Relaxed structures from a DFT study of these cases:
- cleavage on the (10-10) plane of ZnS (P63mc); wurtzite structure
- the (10-10) surface of ZnS (P63mc); wurtzite structure, cut between atomic planes 2.20 Å apart, with Zn and S outermost on both sides

They can include metastable forms, forms that only their symmetry keeps from distorting, and reference structures, such as a clean host or a free molecule. Many lattices were held, and may come from another functional. Learned potentials proposed many of the starting structures, and made any amorphous part.

A slab (12 S and 12 Zn atoms), relaxed in r2SCAN with the first 8 atoms held:
24
Lattice="3.8083 0 0 0 6.2507 0 0 0 30.1" pbc="T T F"
S 0 3.903 12.846
Zn 0 6.242 12.846
S 1.904 0.778 13.945
Zn 1.904 3.116 13.945
S 1.904 3.903 16.144
Zn 1.904 6.242 16.144
S 0 0.778 17.243
Zn 0 3.116 17.243
S 3.764 3.808 6.115
Zn 3.767 5.914 6.757
Zn 1.86 3.171 7.245
S 1.864 0.778 7.356
S 1.877 3.898 9.523
Zn 1.875 6.235 9.59
Zn 3.782 3.141 10.633
S 3.781 0.79 10.656
S 0.025 3.915 19.433
Zn 0.023 0.013 19.455
Zn 1.929 3.105 20.496
S 1.928 0.77 20.566
S 1.945 3.896 22.729
Zn 1.954 0.038 22.842
Zn 0.041 2.777 23.314
S 0.048 0.677 23.971
